{"formula": "gas-phase reaction Ru(CO)4(PH3) → Ru(CO)3(PH3) + CO", "xc": "ωB97M-V//PBE0-D3(BJ)", "remark": "this method missed its lab check", "ΔG (700 K, 1 bar) [kJ mol⁻¹]": 17}